r²SCAN gives AsIn5P4 [Imm2] a hole mass (harmonic mean over directions) of 0.151 m_e, a shear modulus (Hill average) of 33.48 GPa, a Young's modulus (Hill average) of 85.93 GPa, a Poisson's ratio (Hill average) of 0.283 and a Vickers hardness (empirical estimate) of 5.056 GPa. N12 gives F6MgTl2Zn [Fm-3m] a hole mass (harmonic mean over directions) of 1.816 m_e. optPBE-vdW gives AlAuO2 [Pna21] a hole mass (harmonic mean over directions) of 2.133 m_e. r2SCAN+rVV10 predicts that AsFe2PTe2 [P-1] (remark: doubtful) has a hole mass (harmonic mean over directions) of 1.607 m_e. PBEsol+D3(BJ) gives BeK2O2 [I4/mmm] a hole mass (harmonic mean over directions) of 2.240 m_e. r2SCAN+D4 gives HgMg4S5 [I-4m2] a hole mass (harmonic mean over directions) of 0.869 m_e. r²SCAN gives Ag2PbS2Se2Ti [C2] a hole mass (harmonic mean over directions) of 0.399 m_e. r²SCAN predicts that Au2Br4Cl2Hf [C2/m] has a hole mass (harmonic mean over directions) of 2.997 m_e. r²SCAN gives HIrS2 [R3m] a hole mass (harmonic mean over directions) of 0.956 m_e. GGA-PBEsol gives Li2MgI4 [Cmmm] a hole mass (harmonic mean over directions) of 0.815 m_e, a shear modulus (Hill average) of 11.99 GPa, a Young's modulus (Hill average) of 29.50 GPa, a Poisson's ratio (Hill average) of 0.230 and a longitudinal speed of sound in a polycrystal of 2.786 km/s. GGA-PBEsol gives CdMgS3SeZn2 [Cm] a hole mass (harmonic mean over directions) of 0.401 m_e, a shear modulus (Hill average) of 22.94 GPa, a Young's modulus (Hill average) of 61.58 GPa, a highest zone-centre vibration of the computed cell of 346.7 cm⁻¹, an energy of mixing from Cd2Zn2S3Se and Mg2Zn2S3Se in the Cmm2 structure of -0.407 meV/atom and a Poisson's ratio (Hill average) of 0.342. SCAN+rVV10 predicts that Rb2Li2CaZnSe4 [C222] has a hole mass (harmonic mean over directions) of 0.951 m_e. MS2 predicts that BeCl3Cs [Cmc21] has a hole mass (harmonic mean over directions) of 2.411 m_e. AM05 gives Al3Bi3CdTe3Zn2 [Cm] (remark: doubtful: the gap is so narrow that the bands may be inverted) a hole mass (harmonic mean over directions) of 0.042 m_e. v2-sregTM gives RbKLiTiOF5 [Imm2] a hole mass (harmonic mean over directions) of 3.441 m_e. r²SCAN gives AlGa2InO6 [P1] (remark: doubtful) a hole mass (harmonic mean over directions) of 2.425 m_e. HISS gives AgHfO5P [C2/c] (remark: doubtful) a hole mass (harmonic mean over directions) of 6.913 m_e. GGA-PBEsol gives AgC3FLa2O9 [P-6m2] (remark: doubtful) a hole mass (harmonic mean over directions) of 1.920 m_e. mBEEF predicts that In2N4ScY [R3m] has a hole mass (harmonic mean over directions) of 0.442 m_e. rVV10 gives ZnAlCl4 [P-1] (remark: doubtful) a hole mass (harmonic mean over directions) of 3.287 m_e. vdW-DF3-opt1 gives AlAs3Ga3Sb [Pmm2] (remark: doubtful: the gap is so narrow that the bands may be inverted) a hole mass (harmonic mean over directions) of 0.055 m_e. r²SCAN gives AsGa7P6 [R3m] a hole mass (harmonic mean over directions) of 0.258 m_e. BEEF-vdW predicts that YCuSnS3 [Ama2] has a hole mass (harmonic mean over directions) of 0.882 m_e. GGA-PBEsol predicts that Na2Sc2SeTe3 [C2] (remark: doubtful) has a hole mass (harmonic mean over directions) of 1.036 m_e.